Simulation summary

1. HfO2(001) (monoclinic, hydroxylated, bridging OH at 7.6 nm⁻²), C atom (bonded to O and 2 C) of intact adsorbed hexafluoroacetylacetone (enol), θ = 0.95 nm⁻²: r²SCAN ΔSCF on r²SCAN+rVV10 geometries (remark: not checked against measurements; at best metastable, as a reacted form is lower) XPS chemical shift of C 1s referenced to C bound to O and 2 C in gaseous Hhfac, with bond lengths to heavy atoms of 1.31, 1.36 and 1.52 Å -2.52 eV, initial-state part of the C 1s shift (relative to C bonded to O and 2 C in gaseous Hhfac, 1.31, 1.36 and 1.52 Å from its heavy neighbours) -1.34 eV, final-state (screening) part of the C 1s shift (relative to C bonded to O and 2 C in gaseous Hhfac, 1.31, 1.36 and 1.52 Å from its heavy neighbours) -1.18 eV
2. clean Cu(111), C atom (bonded to O and Co, and to Cu of the surface; one of 4 alike) of intact adsorbed dicobalt hexacarbonyl tert-butylacetylene, θ = 0.67 nm⁻²: PBEsol ΔSCF on r²SCAN+rVV10 geometries (remark: not checked against measurements; partly dissociated, with a bond stretched by over 18%) core-level C 1s binding-energy shift (relative to C bonded to O and Co in gaseous CCTBA, a mean over 6 such atoms, after adding the adsorbate-free surface's work function) -2.31 eV
3. (0001) face of beta-Si3N4 bearing 6.0 NH2 and 6.0 NH species per square nanometre, C atom (in a molecule with no bond to the surface; bonded to H and 2 C; one of 4 alike) of intact adsorbed benzotriazole, θ = 0.67 nm⁻²: HSE06 ΔSCF on r²SCAN+rVV10 geometries (remark: not checked against measurements) core-level C 1s binding-energy shift (relative to C bonded to H and 2 C in gaseous benzotriazole, a mean over 4 such atoms) -1.49 eV
4. amorphous SiO2 with a surface OH density of 4.1 nm⁻², C atom (in C7H11NZr; bonded to 3 H and N; one of 2 alike) of the adsorbed product of the step O-H* + O-Zr(C5H5)(NMe2)2* → (O)2Zr(C5H5)(NMe2)* + HNMe2 (earlier: ZrCp(NMe2)3 binds at O-H and loses NMe2 as HNMe2), θ = 0.69 nm⁻²: r²SCAN ΔSCF on r²SCAN+rVV10 geometries (remark: not checked against measurements; one small patch, and a learned potential made the glass; the surface is metastable, as it has a lower form; the product may have lower forms) C 1s core-level shift relative to C bonded to 3 H and N in gas-phase ZrCp(NMe2)3 0.48 eV
5. unfunctionalized (10-10) face of ZnO in the wurtzite structure, C atom (in C4H10AlO; bonded to H, O and 2 C) of the adsorbed product of the step AlMe2(OiPr) → AlMe(OiPr)* + Me*, θ = 0.75 nm⁻²: PBEsol ΔSCF on r²SCAN+rVV10 geometries (remark: not checked against measurements; the product may have lower forms) shift in carbon 1s binding energy from that of carbon bonded to H, O and 2 C in an isolated AlMe2(OiPr) molecule -0.32 eV
6. clean Pd(111), C atom (bonded to O and Mo, and to 2 Pd of the surface) of intact adsorbed Mo(CO)6, θ = 0.95 nm⁻²: RPBE ΔSCF on r²SCAN+rVV10 geometries (remark: not checked against measurements; at best metastable, as a reacted form is lower) C 1s core-level shift (work function of the adsorbate-free surface added) with respect to C bound to O and Mo in gaseous molybdenum hexacarbonyl -2.58 eV